tetragonal ordered InAs0.5P0.5 in P4/mmm, No. 123, [001]–[110] shear strain: +2.25% by PBEsol → near-Fermi-level density of states (DOS, window half-width ≈ 0.2 eV) 0.561 states/eV per atom, average band velocity magnitude at E_F 6.810 10⁵ m/s
BaTiPb2O6 in P4mm by HSE06 → computed direct band gap 2.388 eV
rhombohedral ordered In0.375Al0.625Sb0.875As0.125 in R3m, No. 160 by PET-MAD-S 1.6+D3(BJ) (machine-learned potential) → mean atomic volume 30.1 Å^3/atom
rhombohedral AsAu3BiNa2Rb in R3m, No. 160 by PBEsol → enthalpy of formation -0.35 eV/atom
monoclinic Ba2BiCa2Hg4Sb3 in Cm, No. 8 by PET-MAD-S 1.6 (machine-learned potential) → enthalpy of formation -0.70 eV/atom
LaHAt2 in R3m, on the lattice of LaFAt2 by r2SCAN+D3(BJ) → C33 17.06 GPa, C44 4.74 GPa, ν (Hill average) 0.218
tetragonal CaHfN2 in I41/amd, No. 141 by TM (remark: doubtful: it includes the strain energy of another functional's geometry) → enthalpy of formation -1.57 eV/atom
trigonal S8SnTi2Zr in P3m1, No. 156 by SCAN (remark: doubtful: it includes the strain energy of another functional's geometry) → enthalpy of formation -1.30 eV/atom
Nb2GaC MAX phase in P63/mmc, +2.4% uniaxial strain along [11-20] by HSE06 → computed VBM–CBM gap 0.00 eV
TiPd4Ge3 in I4/mmm by PBEsol → enthalpy of formation -0.44 eV/atom
tetragonal HgPd5 in P4/mmm, No. 123 by PET-OMAD-S (machine-learned potential) → mean atomic volume 15.3 Å^3/atom
cubic AlNbRh2 in Fm-3m, No. 225 by PBEsol → computed VBM–CBM gap 0.00 eV
tetragonal AgNi5Se in P4/mmm, No. 123 by PBEsol → computed VBM–CBM gap 0.00 eV
rhombohedral Cl3Si in R-3, No. 148, [1-100]–[11-20] shear strain: +1.5% by rev-vdW-DF2 → strain energy 0.141 meV atom⁻¹, shear stress τ 0.110 GPa
trigonal F6InNaSn in P312, No. 149 by HSE06 → computed direct band gap 3.998 eV
NbSeSH in R3m, -1.5% uniaxial strain along [11-20] by rVV10 (remark: doubtful) → electron effective mass 0.72 m₀